Simulation summary

Rh$_5$Sn$_3$ (space group Cmmm, No. 65), (001)-plane biaxial strain: -3.6% | r2SCAN | longest Rh–neighbour distance in the first coordination sphere: 3.011 Å | (001) out-of-plane strain: 3.679 %
Cr$_3$Rh$_{13}$ (space group Amm2, No. 38), at 4 GPa | PBEsol | longest Rh–neighbour distance in the first coordination sphere: 2.738 Å | ΔV/V$_0$: -1.438 %
RhMnNi$_2$Se$_8$ (space group C2/m, No. 12), at 4 GPa | r2SCAN+rVV10 (remark: not the ground state) | longest Rh–neighbour distance in the first coordination sphere: 2.455 Å | ΔV/V$_0$: -6.375 %
Rh$_3$Pt$_4$ (space group Immm, No. 71) | r2SCAN | longest Rh–neighbour distance in the first coordination sphere: 2.797 Å
ordered BaMnRhAs$_{1.5}$P$_{0.5}$ (space group C2, No. 5), at 1.5 GPa | r2SCAN | longest Rh–neighbour distance in the first coordination sphere: 2.384 Å | ΔV/V$_0$: -1.771 %